## gas-phase silylation ScCp2Cl + Si2H6 → Sc(SiH3)Cp2 + SiH3Cl
PBE0-D3(BJ)//ωB97X-D3(BJ) results
remark: not checked against measurements
heat of reaction ΔH at 298 K: 108.6 kJ mol⁻¹

## gas-phase abstraction pathway from SnCl2 + SiCl3 to SnCl + SiCl4
CCSD(T)//ωB97X-D3(BJ) results
heat of reaction ΔH at 298 K: -60.4 kJ mol⁻¹

## metathesis reaction ReCl5 + Al(CH3)3 → Re(CH3)Cl4 + Al(CH3)2Cl in the gas phase
PW6B95-D3(BJ)//ωB97X-D3(BJ) results
remark: not checked against measurements; strong spin-orbit coupling is left out
heat of reaction ΔH at 298 K: -109.9 kJ mol⁻¹

## gas-phase insertion Ti(N(CH3)2)2Cl2 + SiF2 → Ti(N(CH3)2)2(SiClF2)Cl
PBE0-D3(BJ)//ωB97X-D3(BJ) results
remark: the same calculation in ωB97M-V missed its lab check on transition metals' reaction enthalpies
heat of reaction ΔH at 298 K: -90.4 kJ mol⁻¹